Compound & Symmetry & System & Functional & Remark & Result \\
\hline
reaction Rh(EtCp)(CO)2* → Rh(CO)2* + (EtCp)* on Rh(111) precovered with 7.6 CO per nm² & - & lateral cell area: 1.57 nm² & r²SCAN+rVV10//rev-vdW-DF2 & the same calculation in rev-vdW-DF2 missed its lab check on clean surfaces' barriers; the energy of spin polarization is rev-vdW-DF2's; only an estimate, as no saddle converged; the slab's lower magnetic state isn't used & activation energy (E$_a$) relative to the adsorbed reactant state 3.24 eV \\
h-BN-like GaN with 33.3% Lu substitution on the cation sublattice, layers constrained to be planar & - & epitaxial constraint: wurtzite-phase (0001), biaxial strain +3%, single quasirandom configuration, Ga$_{32}$Lu$_{16}$N$_{48}$ & r²SCAN+rVV10 & the same calculation in HSE06 missed its lab check & computed band gap (counting any defect levels) 1.58 eV \\
structurally amorphous Ti$_{45}$C$_{30}$N$_{25}$ & - & formed by rapid cooling of the melt & GGA-PBEsol & some light atoms bonded to each other; a learned potential made the glass & typical nearest-neighbor distance r$_{NN}$ among N atoms 2.73 angstrom; typical N-to-nearest-C distance 2.79 angstrom; typical N-to-nearest-Ti distance 1.97 angstrom; typical nearest-neighbor distance r$_{NN}$ among C atoms 1.43 angstrom; typical C-to-nearest-Ti distance 2.08 angstrom; typical nearest-neighbor distance r$_{NN}$ among Ti atoms 2.79 angstrom \\
OH-terminated SiO$_2$(101) (α-cristobalite, single silanols, 4.9 OH nm⁻²) & - & etch step (*O)3Si(NH2) + H2O(g) → (*O)2Si(NH2)(OH) + *OH (H2O breaking the Si-O back bond), 1.63 nm² slab model & transition-state theory on RPBE//r²SCAN+rVV10 & r2SCAN+rVV10 missed its lab check on barriers & log10 k (k in s⁻¹, reaction from the adsorbed state, 25 °C) -20.2; log10 k (k in s⁻¹, reaction from the adsorbed state, 250 °C) -6.2; log10 k (k in s⁻¹, reaction from the adsorbed state, 600 °C) 1.2 \\
HBr on AlN(0001) with 75% of top Al sites capped by OH and 25% by H$_2$O & - & coverage 1.00 × 10¹⁴ cm⁻², molecular state & RPBE-D3//r²SCAN+rVV10 & not checked against measurements; the slab has an unscreened polarization field; the surface is metastable, as it has a lower form; at best metastable, as a reacted form is lower in r2SCAN+rVV10 & adsorption energy (negative if bound) -0.21 eV \\
TS for N penetration into the Co/Si-terminated CoSi(100) surface & - & end states: most stable surface site and most stable subsurface site down to 2.15 Å, moving atom: the most weakly adsorbed of 8 N per cell (10.3 nm⁻²), others remain adsorbed & rev-vdW-DF2 & a whole plane shifted sideways, so it may depend on the slab's size; the saddle leads to a state with a displaced host atom & frequency ν of the softer of the two N vibrations perpendicular to the diffusion path, host held fixed 485 1/cm; vibrational wavenumber of N in the frozen host (upper of two modes normal to the path) 1023 1/cm \\
cubic C (carbon) & #227 & defect pair of a B substitutional and a C vacancy (B$_\text{C}$–V$_\text{C}$), N↑ − N↓ equivalent to 0 μB at q = +1 and 1 μB at q = 0 & HSE & such energies were too low in their lab check & classical (Franck-Condon) emission energy for radiative electron capture at charge +1 4.32 eV; vertical photoionisation energy for electron release from charge state 0 4.55 eV; E$_{em}$ for hole capture at q = 0 (vertical, if radiative) 0.75 eV; vertical optical ionization energy, hole to the valence band, initial charge state +1 0.97 eV \\
O at an interstitial site in amorphous In-Ga-Zn oxide (In:Ga:Zn = 5:1:6 at. ratio) & - & at a site where it rests at charge 0 as a peroxide ion, with O bonded to Ga at 1.88 Å, In at 2.37 Å, and O bonded to Zn at 2.01 Å, Zn at 2.12 Å, In at 2.36 Å & DD-PBE0 & a learned potential made the glass; not checked against measurements, and a related check on crystals missed; a single hole may be bound too weakly; one site in one model; includes a lasting rearrangement of the glass & U_eff 0.13 eV \\